DFT results

Crystal & Symmetry & Functional & Formation enthalpy [eV per atom] \\
\hline
Na$_2$Co$_3$O$_6$ & C2/m & r2SCAN+U & -1.41 \\
Sr$_2$Pd$_3$ZnGa$_4$ & P-4m2 & r²SCAN & -0.66 \\
Ni$_2$FeTe$_2$ & P2$_1$/m & r²SCAN & -0.12 \\
C$_8$H$_6$Br$_2$N$_2$S & Pca2$_1$ & r2SCAN+rVV10 & 0.05 \\
RbSrOs$_2$O$_8$ & C2/m & r²SCAN & -1.55 \\
KCu4F8 & C2/m & r2SCAN+U & -1.91 \\
LiNb$_8$O$_{10}$ & I4$_1$/amd & r²SCAN & -2.30 \\
Sr$_6$PdAg$_5$ & Cmmm & r²SCAN & -0.28 \\
Cs₂Bi₂USe₆ & #12 & r2SCAN+rVV10 & -1.10 \\
Sc$_6$AuGa$_5$ & Cmmm & r²SCAN & -0.67 \\
Cs$_3$FeO$_3$ & P2$_1$/c & r2SCAN+U & -1.58 \\
AgPu(SO$_4$)$_2$ & C2/m & r²SCAN & -1.80 \\
BaCa5Ag2 & Immm & r²SCAN & -0.10 \\
RbK₂TlF₆ & #14 & r²SCAN & -2.65 \\
C$_{24}$H$_{26}$N$_4$O$_{14}$ & P-1 & r2SCAN+rVV10 & -0.40 \\
Sc3RhAg & Cmcm & r²SCAN & -0.48 \\
MgAgIn14 & P4/mmm & r²SCAN & -0.01 \\
K$_2$CdZn$_2$Te$_4$ & C2/m & r2SCAN+rVV10 & -0.78 \\
Pd$_8$In$_2$As & Immm & r²SCAN & -0.45 \\
Ba$_4$RhCu$_2$Zn & P-6m2 & r2SCAN+rVV10 & -0.13 \\
Ti$_3$Mo$_3$Sb$_2$ & R32 & r²SCAN & -0.36 \\
Li$_3$Cr$_3$SiO$_8$ & R-3m & r2SCAN+U & -2.53 \\
CeHCl$_5$ & C2/c & r2SCAN+rVV10 & -1.74 \\
La$_2$Ir$_2$Sn & C2/c & r²SCAN & -0.86 \\
Fe$_2$Pt$_9$Cu & P4/mmm & r²SCAN & -0.25 \\
VCuSi$_2$ & P4/nmm & r²SCAN & -0.32 \\
Tl$_2$AgYCl$_6$ & P2$_1$/c & r2SCAN+rVV10 & -1.72 \\
Rb$_2$KInCl$_6$ & P2$_1$/c & r2SCAN+rVV10 & -2.02 \\
In$_3$ZrS$_6$ & P2$_1$/m & r²SCAN & -0.96 \\
Rh$_4$CuGe$_2$ & R-3m & r²SCAN & -0.41 \\
SrCaZnGa & Amm2 & r²SCAN & -0.34 \\
Ba$_2$Y(BO$_3$)$_2$Cl & P2$_1$/m & r²SCAN & -3.20 \\